compound	system	theory	remark	energy of the heaped or upright form less the flat-lying form [eV]
In_6 cluster on the clean α-Al2O3(0001) surface	unreacted with the surface	rev-vdW-DF2	the same calculation in r2SCAN+rVV10 missed its lab check; the flat form isn't level	0.17
6-atom Cu cluster on clean beta-phase Si3N4(0001)	unreacted with the surface	rev-vdW-DF2	the same calculation in r2SCAN+rVV10 missed its lab check; the surface is metastable, as it has a lower form	-0.03
rhodium cluster (n = 6) on a bare AlN(10-10) substrate	unreacted with the surface	r²SCAN+rVV10	this method missed its lab check; a larger cell may hold a lower, longer shape; the flat form isn't level	0.39
adsorbed In cluster of size n = 6 on Mo(110)	unreacted with the surface	r²SCAN+rVV10	this method missed its lab check; a larger cell may hold a lower, longer shape	1.08
molybdenum cluster (n = 6) on a bare ZrN(100) substrate	unreacted with the surface	r²SCAN+rVV10	this method missed its lab check; the program warned about an electronic state	-0.20
adsorbed Ti cluster of size n = 6 on Cu(100)	unreacted with the surface	RPBE	the same calculation in r2SCAN+rVV10 missed its lab check; a larger cell may hold a lower, longer shape; rests on an intact structure that is metastable against reacting with the surface; its magnetic state differs between methods	-0.01
a 4-atom Cu cluster on monolayer MoSe2	unreacted with the surface	HSE06+D3(BJ)//r²SCAN+rVV10	the same calculation in r2SCAN+rVV10 missed its lab check	0.06
cobalt cluster (n = 5) on a bare GaN(10-10) substrate	unreacted with the surface	PBEsol	the same calculation in r2SCAN+rVV10 missed its lab check; its magnetic state differs between methods	0.42
a 5-atom Ag cluster on θ-TaN(0001), with a full layer of NH in the places of the next N	unreacted with the surface	RPBE	the same calculation in r2SCAN+rVV10 missed its lab check; a larger cell may hold a lower, longer shape; an idealized termination	0.31
a 3-atom Ti cluster on monolayer h-BN	unreacted with the surface	PBEsol	the same calculation in r2SCAN+rVV10 missed its lab check	1.60
Au_6 cluster on graphene	unreacted with the surface	PBEsol	the same calculation in r2SCAN+rVV10 missed its lab check	-0.13
Rh 4-atom cluster supported on TiN(111) with a complete O layer occupying the next layer of N sites	unreacted with the surface	PBEsol	the same calculation in r2SCAN+rVV10 missed its lab check; rests on an intact structure that is metastable against reacting with the surface; its magnetic state differs between methods; an idealized termination	-0.37
Ta_4/W2N(001), tetragonal β-Mo2N prototype, unterminated	unreacted with the surface	r²SCAN+rVV10	this method missed its lab check; rests on an intact structure that is metastable against reacting with the surface; the slab's magnetism may be an artefact; the surface is metastable, as it has a lower form	2.73
a 5-atom Mo cluster on Ru(0001)	unreacted with the surface	r²SCAN+rVV10	this method missed its lab check	1.33
a 6-atom Al cluster on bare GaAs(110)	unreacted with the surface	r²SCAN+rVV10	this method missed its lab check; the flat form isn't level	0.56
Ag cluster (n = 2) deposited on α-cristobalite SiO2(101) with 4.9 Q³ (single) silanols per nm²	unreacted with the surface	PBEsol	the same calculation in r2SCAN+rVV10 missed its lab check; the flat form isn't level	0.00
Mo_3 cluster supported on a WSe2 monolayer	unreacted with the surface	PBEsol	the same calculation in r2SCAN+rVV10 missed its lab check; the flat form isn't level	-0.08
3-atom Sn cluster on clean Si(100), p(2×2) asymmetric-dimer reconstruction	unreacted with the surface	r²SCAN+rVV10	this method missed its lab check	2.21
Ni_2 cluster supported on a MoS2 monolayer	unreacted with the surface	HSE06+D3(BJ)//r²SCAN+rVV10	the same calculation in r2SCAN+rVV10 missed its lab check; the program warned about an electronic state	1.16
W_2 cluster supported on a WS2 monolayer	unreacted with the surface	r²SCAN+rVV10	this method missed its lab check; rests on an intact structure that is metastable against reacting with the surface	0.14
2-atom Au cluster on clean Ge(100), p(2×2) asymmetric-dimer reconstruction	unreacted with the surface	rev-vdW-DF2	the same calculation in r2SCAN+rVV10 missed its lab check; may include a change of the surface itself	1.59
adsorbed Au cluster of size n = 2 on Rh(111)	unreacted with the surface	RPBE	the same calculation in r2SCAN+rVV10 missed its lab check	1.04
adsorbed Ru cluster of size n = 5 on Ag(111)	unreacted with the surface	PBEsol	the same calculation in r2SCAN+rVV10 missed its lab check; its magnetic state differs between methods	-0.43
a 5-atom W cluster on monolayer MoTe2	unreacted with the surface	rev-vdW-DF2	the same calculation in r2SCAN+rVV10 missed its lab check; the flat form isn't level	-2.40